DFT results

| formula | space group | functional | result |
|---|---|---|---|
| monoclinic C9H6Cd2Cl3N7 | P2_1, monoclinic | r²SCAN+rVV10 | average Bader charge of Cd 1.27 e; average Bader charge of C 0.40 e; average Bader charge of N -0.69 e; average Bader charge of H 0.11 e; average Bader charge of Cl -0.66 e |
| monoclinic Pd3ScLa | P2_1/c, monoclinic | r2SCAN | minimum Sc–Pd interatomic distance 2.66 Å; shortest Pd–Pd distance 2.76 Å; minimum La–Pd interatomic distance 2.92 Å |
| Th2Ta2O9 | C2221 | r2SCAN | dE_g/dP -6.2 meV/GPa; theoretical ∂Eg/∂(ln V) 1.17 eV; theoretical rate of change of the minimum vertical gap with the natural logarithm of volume 1.17 eV; bulk modulus −V(∂P/∂V) 190 GPa |
| Ra2OBrF | P3m1 | r²SCAN+rVV10 | minimum Ra–O interatomic distance 2.52 Å; minimum Ra–F interatomic distance 2.65 Å; minimum Ra–Br interatomic distance 3.47 Å |